First-principles data

Calculations on one sulfur atom incorporated at the ruthenium lattice site 2.2 Å below the ruthenium/silicon-terminated (110) surface of RuSi with the CsCl-type structure with BEEF-vdW on rescaled rev-vdW-DF2 geometries (remark: the same calculation in rev-vdW-DF2 missed its lab check on pure metals; metastable, as the impurity lies over 1 eV lower away from the site) yield a substitution energy of S for Ru (S referenced to gas-phase H2S minus H2, Ru to solid Ru) of 4.08 eV and a segregation energy relative to the equivalent site 4.2 Å below the surface (negative if this site is favored) of -0.31 eV.

With LAK on r²SCAN geometries, we obtain for an O atom (bonded to 3 In and 1 Zn at 1.91 to 2.25 Å) in amorphous In-Ga-Zn oxide (In:Ga:Zn = 4:2:3) (defect-free, quenched sample 1) (remark: such values missed their lab check; a learned potential made the glass) a C_Q(¹⁷O) of -2.38 MHz.

With ωB97M-V/SMD//B3LYP-D4, we obtain for the Si-Si bond-breaking attack of OH⁻(aq) on the Si(SiH3)(OH)2-SiH3 cluster model of silicon (3 further explicit waters, etchant at 1 mol/L, associative path) (remark: this method missed its lab check) a gas-phase electronic component of the free-energy barrier at 25 °C of 38.7 kJ mol⁻¹, a contribution of implicit solvation to the free energy of activation at 25 °C of 1.0 kJ mol⁻¹, a zero-point vibrational energy (ZPVE) contribution to the Gibbs energy of activation at 25 °C of -1.2 kJ mol⁻¹, a thermal enthalpy part of the Gibbs energy barrier at 25 °C of -3.5 kJ mol⁻¹ and a −TΔS‡ at 25 °C of 9.3 kJ mol⁻¹.

With LAK + Boltzmann transport with a constant relaxation time, we obtain for PbNb3S6 (P63/mcm) (r2SCAN structure) (remark: the same calculation in r2SCAN missed its lab check on Hall coefficients for a constant mean free path; so anisotropic that a polycrystal's value can lie far from the mean; numerically unsure, as it hardly conducts in one direction) an ordinary R_H at 295 K (H ∥ a, low-field limit, negative if electron-like) of 5.22 ×10⁻¹⁰ m³/C, an ordinary weak-field Hall coefficient at 295 K with the field along the c axis (negative for electron-like carriers) of 14.8 ×10⁻¹⁰ m³/C and an ordinary Hall coefficient R_0 in the weak-field limit at 295 K, averaged over directions (negative for electron-like carriers) of 8.42 ×10⁻¹⁰ m³/C.

With PBEsol at r²SCAN's lattice, we obtain for Bi on Si's site next to interstitial N in diamond cubic Si (Fd-3m) (charge +2, Cs symmetry) a mean bond length d_N–Si from the defect N to its 2 nearest Si atoms (64-atom host supercell, 1×1×1 k-mesh) of 1.730 angstrom.

With PBEsol on r²SCAN geometries, we obtain for La substituting for W at the unstable stacking fault for 1/2[11-1] slip on (112) in W (Im-3m) (remark: not checked against measurements) an E_seg at the site nearest the fault plane, negative for binding of -1.664 eV.

With r²SCAN+rVV10, we obtain for H2 adsorbed on amorphous Al2O3 at a coverage of 7.2 OH/nm² after conversion of one O-H* site to O-Ru(EtCp)* by Ru(EtCp)₂ with release of EtCpH (1.11 nm² cell) (remark: one patch of a glass that a learned potential made; the adsorbed molecule has a nearly broken bond; the slab has a lower form) a change in the cell's dipole moment on adsorption (positive if its positive end points outward) of 0.21 e Å, an adsorption-energy ZPE correction of 0.17 eV and a harmonic-limit adsorption entropy at 250 °C, 1 bar of -128 J/(mol K).

Calculations on CH3CCH adsorbed on the Al/Ir-terminated IrAl(110) surface with RPBE//rev-vdW-DF2 (remark: the same calculation in rev-vdW-DF2 missed its lab check) yield an adsorbate binding energy (negative = attractive) of -1.82 eV and a formation energy referenced to gas-phase CH4 and H2 of 3.15 eV.

With r²SCAN+rVV10, we obtain for the ligand transfer O* + SO2Cl2 → O-SO2Cl* + Cl*, which hands Cl to a top Si atom (originally bonded to 4 O) on amorphous SiO2 at a free-OH density of 1.4 nm⁻² (1.45 nm² cell) (remark: one patch of a glass that a learned potential made; the site is in a strained three-membered ring; the surface is metastable, as it has a lower form) a transition-state Bader charge of the reacting Si atom of 3.26 e, a transition-state Bader charge of the reacting O atom of -1.43 e, a transition-state Bader charge of the reacting S atom of 2.93 e and a transition-state Bader charge of the reacting Cl atom of -0.41 e.

Calculations on an O atom (neighbours Zn at 1.92 Å (which has 4 O), Ga at 1.96 Å (5 O), Zn at 1.96 Å (5 O), Zn at 2.24 Å (5 O)) in amorphous multicomponent oxide with In, Ga and Zn cations in a mole ratio of 1:1:4 (defect-free, quenched sample 1, 1 eV broadening, energy scale calibrated to ZnO's measured peak) with r²SCAN with a full core hole (remark: not checked against measurements; a learned potential made the glass) yield an O K-edge absorption intensity at the top of peak 1 of 4 (as a cross section) of 1.11 Mb, an absolute height of the 2nd of 4 peaks in the oxygen K-edge absorption spectrum of 0.59 Mb, an oxygen K-edge X-ray absorption cross section at peak 3 of 4 of 0.88 Mb and an O K-edge absorption cross section at the 4th of 4 peaks of 0.43 Mb.

Calculations on gaseous Mo(NtBu)(NMe2) (name: (tert-butylimido)(dimethylamido)molybdenum) with B2GP-PLYP-D3(BJ)//ωB97X-D3(BJ) (remark: the doublet is spin-contaminated, so the true gap may differ much) yield a change in electronic energy from quartet to doublet of 0.51 eV.

With DFT-HSE06, we obtain for a nitrogen dopant on an oxygen site (NO) in InGaZnO4 (P2/m) (Ga and Zn ordered in rows, charge 0, spin 1/2, on the O site with 2 Ga and 2 Zn at a mean 2.03 Å, about Cs symmetry, nucleus: O with 2 Ga at 1.88 to 2.20 Å and 2 Zn at 1.97 to 1.98 Å, 2.77 Å from the atom with the most spin, mean of 2 alike) a Fermi contact hyperfine coupling a_iso of ¹⁷O of -15.1 MHz, a ¹⁷O dipolar hyperfine coupling T (A∥ = a_iso + 2T) of -6.00 MHz, an e²qQ/h for ¹⁷O of 2.84 MHz, an asymmetry of the EFG tensor of 0.86, a spin-up minus spin-down electron count in the atom's Voronoi cell of 0.032 electrons and a s contribution to the site's PAW-sphere spin magnetisation of 0.002 electrons.